* ZrV2Te6, sheet: DFT-PBEsol DOS near EF (about ±0.4 eV) 0.664 states/eV per atom, spin polarisation in the vicinity of the Fermi level 15.66 %, maximum local spin moment 0.930 Bohr magnetons
* Ru4CrTi3 (space group P4/mmm): PBEsol+DMFT largest persistent d-electron local moment in the paramagnet 2.306 Bohr magnetons, largest unscreened (instantaneous) d-shell local moment 2.947 Bohr magnetons
* NbTaSc2O8 (space group Immm), O-site N (N_{O}) (next to 2 Sc and 1 Ta), dopant: N, 12.5%: DFT-r2SCAN calculated largest energy gap near the Fermi level 0.516 eV, calculated energy of the lowest unoccupied state relative to the highest occupied state 0.516 eV
* PtNb2Ti (space group P4_2/mmc), neutral Ti vacancy (V_{Ti}), supercell size: 32 atoms, reference: pure elements: PET-OMat-S (machine-learned potential) energy of formation 2.62 eV
* Ni2Fe2ZrHf11 (space group Amm2): DFT-PBEsol mean atomic volume 18.2 A^3/atom
* Ga7P2As3Sb2 (space group P1), Ga-site Cd (Cd_{Ga}) (site 7 of 7), 1 out of 14: DFT-HSE06 (remark: doubtful) net μ_spin per cell 0.000 Bohr magnetons, maximum local spin moment 0.000 Bohr magnetons
* Mo4VGeSi2 (101) (space group I4/mcm), t_film = 4.3 Å: DFT-r2SCAN DOS near EF (about ±0.2 eV) 0.555 states/eV per atom
* CSn3 (space group Pmmn): DFT-r2SCAN DOS near EF (about ±0.4 eV) 0.350 states/eV per atom
* Cu4IrHf (space group F-43m), neutral H interstitial (H_{i}), supercell size: 24 atoms, reference: pure elements: SG4 (remark: doubtful: it includes the strain energy of another functional's geometry) energy of formation -0.12 eV
* Ti5As2S (space group Pbam), (100) surface, 10.2 Å film: r2SCAN+rVV10 calculated bandgap 0.00 eV
* Au3Cu5 (space group Cmmm), Ag substituting for Cu (site 1 of 3), 1 in 20: optPBE-vdW DOS near EF (about ±0.4 eV) 0.284 states/eV per atom
* Ag2S (space group Cmcm), Ag-site Pt (Pt_{Ag}) (6-fold site), 1 out of 16: optB86b-vdW (remark: doubtful: it includes the strain energy of another functional's geometry) substitutional energy 0.78 eV